Computed values

PBEsol run on Hf2ZrSeS5, sheet finished: mixing energy relative to isostructural Hf2ZrS6 and Hf2ZrSe6 sheets = -1.091 meV per atom
RPBE run on Hf4Zr2Se7S5, sheet (remark: doubtful: it includes the strain energy of another functional's geometry) finished: mixing energy relative to isostructural Hf2ZrS6 and Hf2ZrSe6 sheets = -0.876 meV per atom